Simulation summary

tantalum monoxide [P4/nmm], under uniaxial strain of +2.4% in the [001] direction, other dimensions fixed
functional: DFT-r2SCAN
⟨d_NN⟩: 2.187 angstrom
minimum first-shell distance around Ta: 2.187 angstrom
maximum first-shell Ta–neighbour separation r_max: 2.506 angstrom